Calculated properties

* monoclinic MnHf5Sb2 (space group C2/c), neutral Mn on the Sb site (Mn_{Sb}), 32-atom supercell: PBEsol N(E) within ~0.4 eV of EF 0.853 states/eV per atom, spin polarization around the Fermi energy 2.70 %, maximum local spin moment 1.016 μ_B
* AlB2-type MnB2 (space group P6/mmm), As atom occupying a Mn lattice site (As_{Mn}), sublattice concentration 1/8: HSE06 (remark: not the ground state) N(E) within ~0.4 eV of EF 0.246 states/eV per atom, spin polarization around the Fermi energy 10.87 %, total spin magnetic moment of the cell 26.77 μ_B, maximum local spin moment 3.978 μ_B
* cubic Pt7Cr (space group Fm-3m): PBEsol N(E) within ~0.4 eV of EF 1.293 states/eV per atom, spin polarization around the Fermi energy 24.31 %, Voigt–Reuss–Hill shear modulus 82.38 GPa, Hill-averaged Young's modulus 224.3 GPa, elastic stiffness c11 353.4 GPa, elastic stiffness c12 227.1 GPa
* Mg9LaY2 (space group C2/m), neutral Mg vacancy (site 2 of 3), 36-atom cell: OFR2 N(E) within ~0.4 eV of EF 0.905 states/eV per atom
* Si5C (space group P2/m), B substituting for C, 1 in 4: PBEsol N(E) within ~0.4 eV of EF 0.155 states/eV per atom
* tetragonal Al9Hf2Sc (space group P4/mmm), neutral interstitial B atom (B_{i}), 24-atom supercell: r2SCAN N(E) within ~0.4 eV of EF 0.348 states/eV per atom
* cubic AlSc3O (space group Pm-3m), Zn atom occupying an Al lattice site (Zn_{Al}), sublattice concentration 1/8: HSE06 N(E) within ~0.4 eV of EF 0.527 states/eV per atom
* MgCu2O3 (space group Pmmn), P substituting for Mg, 1 in 8: N12 N(E) within ~0.4 eV of EF 0.448 states/eV per atom
* BaCaZn2Sn2 (space group P-3m1), neutral Ba vacancy, 24-atom cell: OFR2 (remark: doubtful) N(E) within ~0.4 eV of EF 0.406 states/eV per atom
* hexagonal NiCo3 (space group P6_3/mmc), neutral Ni vacancy (V_{Ni}), 24-atom supercell: PBEsol N(E) within ~0.4 eV of EF 0.886 states/eV per atom, spin polarization around the Fermi energy -55.30 %, total spin magnetic moment of the cell 33.11 μ_B, maximum local spin moment 1.744 μ_B
* monoclinic Pd2LaF8 (space group C2/m), Ag atom occupying a Pd lattice site (Ag_{Pd}), sublattice concentration 1/6: r2SCAN (remark: doubtful: a missing or small moment may come from starting with too little spin, or none) N(E) within ~0.4 eV of EF 0.259 states/eV per atom
* AlB2-type TiB2 (space group P6/mmm), Bi atom occupying a Ti lattice site (Bi_{Ti}), sublattice concentration 1/8: rMS-RPBEl N(E) within ~0.4 eV of EF 0.220 states/eV per atom
* tetragonal Al4Au3PdY2 (space group P-4m2): LDA N(E) within ~0.4 eV of EF 0.491 states/eV per atom
* trigonal NiTi3Zr3Sb2 (space group P31m), neutral Ni on the Sb site (Ni_{Sb}), 27-atom supercell: PBEsol N(E) within ~0.4 eV of EF 1.125 states/eV per atom
* NbNi2Al (space group P63/mmc), Ga substituting for Al, 1 in 8: LDA N(E) within ~0.4 eV of EF 0.580 states/eV per atom
* tetragonal Ni2CaBaSi2 (space group P4mm), Au atom occupying a Ni lattice site (Au_{Ni}), sublattice concentration 1/8: HSE06 N(E) within ~0.4 eV of EF 0.502 states/eV per atom
* tetragonal Ti5Si3 (space group I4/mcm): BEEF-vdW N(E) within ~0.4 eV of EF 1.081 states/eV per atom
* tetragonal Zr2YN3 (space group I4/mmm), C atom occupying a N lattice site (C_{N}) (next to 1 Y and 5 Zr), sublattice concentration 1/15: HSE06 N(E) within ~0.4 eV of EF 0.200 states/eV per atom
* IrCoSi (space group P4/nmm), Ag substituting for Ir, 1 in 8: HSE06 (remark: doubtful: a missing or small moment may come from starting with too little spin, or none) N(E) within ~0.4 eV of EF 0.508 states/eV per atom
* Sr3Ti2O6 (space group I4/mmm), N substituting for O (next to 1 Ti), 16.7% N: TM N(E) within ~0.4 eV of EF 0.270 states/eV per atom
* Y8InSn5 (space group I-4): r2SCAN N(E) within ~0.4 eV of EF 0.475 states/eV per atom
* trigonal Co5Rh2Ru3 (space group P3m1), Ga atom occupying a Co lattice site (Ga_{Co}) (site 5 of 5), doped with 6.67% gallium: PBEsol (remark: doubtful) N(E) within ~0.4 eV of EF 1.163 states/eV per atom, spin polarization around the Fermi energy -9.35 %, total spin magnetic moment of the cell 13.54 μ_B, maximum local spin moment 1.746 μ_B
* tetragonal AlRu4TaTi2 (space group P4/mmm), Fe atom occupying a Ru lattice site (Fe_{Ru}), sublattice concentration 1/16: r2SCAN N(E) within ~0.4 eV of EF 0.168 states/eV per atom
* rhombohedral Y8As4PSe3 (space group R-3m), neutral Se vacancy (V_{Se}), 32-atom supercell: HISS N(E) within ~0.4 eV of EF 0.270 states/eV per atom
* YScCu2Ga2 (space group P-3m1), Zr substituting for Sc, 1 in 6: PBEsol N(E) within ~0.4 eV of EF 0.583 states/eV per atom
* orthorhombic Cu2Ti(010) surface (space group Cmcm), 11.3 Å thin film: LDA N(E) within ~0.4 eV of EF 0.705 states/eV per atom
* tetragonal La5CSe4 (space group I4): optPBE-vdW N(E) within ~0.4 eV of EF 0.510 states/eV per atom
* orthorhombic Al9Co2Y3 (space group Immm), neutral interstitial C atom (C_{i}), 28-atom supercell: PBEsol N(E) within ~0.4 eV of EF 0.363 states/eV per atom
* Sr2MgAu3Al4 (space group P-4m2), neutral Mg-on-Au antisite (4-fold site), 30-atom cell: PBEsol N(E) within ~0.4 eV of EF 0.493 states/eV per atom
* Hf2PSe2 (space group R-3m), Mo substituting for Hf, 1 in 14: r2SCAN N(E) within ~0.4 eV of EF 0.255 states/eV per atom
* Ti3Pt4Si4 (space group Immm): SCAN+rVV10 N(E) within ~0.4 eV of EF 0.429 states/eV per atom
* full-Heusler SnCo2Mn, Ni atom occupying a Co lattice site (Ni_{Co}), sublattice concentration 1/16: optPBE-vdW N(E) within ~0.4 eV of EF 0.428 states/eV per atom, total spin magnetic moment of the cell 41.02 μ_B, maximum local spin moment 3.195 μ_B